Calculated properties

Crystal	Symmetry	System	Method	Remark	Result
HfZr2O6	Immm, #71	-	DFT-PBEsol	doubtful	directional harmonic mean hole mass ⟨1/m_h*⟩⁻¹ 0.699 m_e
CdSn2ZnO4	Imm2	at 6 GPa	r²SCAN+rVV10	-	directional harmonic mean hole mass ⟨1/m_h*⟩⁻¹ 0.345 m_e
MgP2SnS6	-	nanosheet, -1.6% in-plane biaxial strain	DFT-PBEsol	-	directional harmonic mean hole mass ⟨1/m_h*⟩⁻¹ 0.776 m_e; strain energy per atom 4.245 meV atom⁻¹; mean normal membrane stress (tension positive) -1.216 N/m
Mg2CdCaSe4	Cm, #8	constrained to the Mg2CdCaS4 lattice	PW91	-	directional harmonic mean hole mass ⟨1/m_h*⟩⁻¹ 0.538 m_e